Calculated properties

At the transition-state theory on r2SCAN+rVV10 level, the reaction Fe(CO)5 → Fe(CO)4* + CO (neutral ligand's displacement) on hydroxylated m-HfO2(-111) with 2.3 terminal and 2.3 bridging OH groups per nm² (1.31 nm² cell) (remark: not checked against measurements) shows a log10 r (r in s⁻¹ per free site), from the gas phase at 1 Torr and 100 °C of -6.2, a log10 r (r in s⁻¹ per free site), from the gas phase at 1 Torr and 200 °C of -4.8, a log10 r (r in s⁻¹ per free site), from the gas phase at 1 Torr and 300 °C of -3.9, a log10 r (r in s⁻¹ per free site), from the gas phase at 1 Torr and 400 °C of -3.2, a log10 of the rate coefficient in s⁻¹ for crossing the barrier out of the adsorbed state at 100 °C of -5.0 and a log10 of the rate coefficient in s⁻¹ for crossing the barrier out of the adsorbed state at 200 °C of -1.1.
At the transition-state theory on rev-vdW-DF2//r2SCAN+rVV10 level, the etch step CF4(g) → CF3 (near the surface, with no covalent bond to it) + F (on 1 Ga) (CF4 breaking its C-F bond) on GaP(110) at zero adsorbate coverage (1.25 nm² cell) (remark: not checked against measurements; a spin crossing wasn't calculated) shows a log10 r (r in s⁻¹ per free site) from the gas phase at 1 Torr, 25 °C of -26.1, a log10 r (r in s⁻¹ per free site) from the gas phase at 1 Torr, 250 °C of -13.1, a log10 r (r in s⁻¹ per free site) from the gas phase at 1 Torr, 600 °C of -6.0, a log10 of the unimolecular rate constant in s⁻¹ at 25 °C, adsorbed state to transition state of -18.2 and a log10 of the unimolecular rate constant in s⁻¹ at 250 °C, adsorbed state to transition state of -4.6.
At the transition-state theory on HSE06-D3(BJ)//r2SCAN+rVV10 level, the reaction Si2H6(g) + H* → Si2H5* + H2(g) (exchange with a surface group; the molecule's Si atom gives one of its own H atoms to the leaving group, and takes the surface's) at a surface Ge atom on H/Ge(110) (1.36 nm² cell) (remark: not checked against measurements) shows a log10 r (r in s⁻¹ per free site), from the gas phase at 1 Torr and 300 °C of -12.0, a log10 r (r in s⁻¹ per free site), from the gas phase at 1 Torr and 400 °C of -9.6, a log10 r (r in s⁻¹ per free site), from the gas phase at 1 Torr and 500 °C of -7.8, a log10 of the rate coefficient in s⁻¹ for crossing the barrier out of the adsorbed state at 300 °C of -4.8, a log10 of the rate coefficient in s⁻¹ for crossing the barrier out of the adsorbed state at 400 °C of -2.1 and a log10 of the rate coefficient in s⁻¹ for crossing the barrier out of the adsorbed state at 500 °C of -0.1.
According to transition-state theory on RPBE//r2SCAN+rVV10, the etch step *Y + *OH + HF(g) → *Y-F + H2O(g) (HF turning OH into H2O; once the site has reacted with 1 HF) on bare bixbyite Y2O3(111) (1.94 nm² cell) (remark: not checked against measurements; a higher saddle may lie on the way; the barrier may be largely the molecule's release from another site) has a log₁₀ of the barrier-crossing rate (s⁻¹ per free site) from the gas phase at 600 °C and 1 Torr of 1.1, a common logarithm of the rate coefficient in s⁻¹ for crossing the barrier from the adsorbed state at 25 °C of -4.5, a common logarithm of the rate coefficient in s⁻¹ for crossing the barrier from the adsorbed state at 250 °C of 3.1 and a common logarithm of the rate coefficient in s⁻¹ for crossing the barrier from the adsorbed state at 600 °C of 7.1.
According to transition-state theory on rev-vdW-DF2//r2SCAN+rVV10, the reaction O-Cr(C5H5)* + H2O → O-Cr(OH)* + CpH (co-reactant's ligand exchange; following O-H* + CrCp2 → O-Cr(C5H5)* + CpH; the grafted Cr is bonded to one O and one OH of the surface) on α-cristobalite SiO2(101) surface with a single-silanol density of 4.9 nm⁻² (1.63 nm² cell) (remark: r2SCAN+rVV10 missed its lab check on barriers; a lower path may exist; the products lie above the transition state) has a log10 r (r in s⁻¹ per free site), from the gas phase at 1 Torr and 100 °C of -0.8, a log10 r (r in s⁻¹ per free site), from the gas phase at 1 Torr and 200 °C of -0.5, a log10 r (r in s⁻¹ per free site), from the gas phase at 1 Torr and 300 °C of -0.3, a log10 r (r in s⁻¹ per free site), from the gas phase at 1 Torr and 400 °C of -0.1, a log10 of the rate coefficient in s⁻¹ for crossing the barrier out of the adsorbed state at 100 °C of 0.3 and a log10 of the rate coefficient in s⁻¹ for crossing the barrier out of the adsorbed state at 200 °C of 2.7.
According to transition-state theory on RPBE//r2SCAN+rVV10, the reaction N-SiCl3* + NH2 → N-SiCl2(NH2)* + Cl (ligand's substitution by a radical; following N-H* + SiCl4 → N-SiCl3* + HCl; the grafted Si is bonded to one NH of the surface) on β-Si3N4(0001) with 6.0 surface NH2 and 6.0 surface NH species per square nanometre (1.50 nm² cell) (remark: not checked against measurements) has a log10 r (r in s⁻¹ per free site), from the gas phase at 1 Torr and 100 °C of -6.0, a log10 r (r in s⁻¹ per free site), from the gas phase at 1 Torr and 200 °C of -4.3, a log10 r (r in s⁻¹ per free site), from the gas phase at 1 Torr and 300 °C of -3.1 and a log10 r (r in s⁻¹ per free site), from the gas phase at 1 Torr and 400 °C of -2.3.
According to transition-state theory on rev-vdW-DF2//r2SCAN+rVV10, the reaction O-Ti(OEt)3* + H2O → O-Ti(OH)(OEt)2* + EtOH (co-reactant's ligand exchange; following O-H* + Ti(OEt)4 → O-Ti(OEt)3* + EtOH; the grafted Ti is bonded to one O and one OH of the surface) on anatase TiO2(001) surface hydroxylated with 4.7 singly coordinated (terminal) OH per nm² (1.28 nm² cell) (remark: r2SCAN+rVV10 missed its lab check on barriers; the products lie above the transition state) has a log10 r (r in s⁻¹ per free site), from the gas phase at 1 Torr and 100 °C of 0.2, a log10 r (r in s⁻¹ per free site), from the gas phase at 1 Torr and 200 °C of 0.5, a log10 r (r in s⁻¹ per free site), from the gas phase at 1 Torr and 300 °C of 0.7, a log10 r (r in s⁻¹ per free site), from the gas phase at 1 Torr and 400 °C of 0.8, a log10 of the rate coefficient in s⁻¹ for crossing the barrier out of the adsorbed state at 100 °C of 6.6 and a log10 of the rate coefficient in s⁻¹ for crossing the barrier out of the adsorbed state at 200 °C of 8.0.
According to transition-state theory on RPBE//r2SCAN+rVV10, the etch step CH2F2(g) → CH2F (on 1 S) + F (on 1 Zn) (CH2F2 breaking its C-F bond) on adsorbate-free zinc-blende ZnS(110) surface (1.22 nm² cell) (remark: not checked against measurements) has a log10 r (r in s⁻¹ per free site) from the gas phase at 1 Torr, 25 °C of -25.3, a log10 r (r in s⁻¹ per free site) from the gas phase at 1 Torr, 250 °C of -13.7 and a log10 r (r in s⁻¹ per free site) from the gas phase at 1 Torr, 600 °C of -7.3.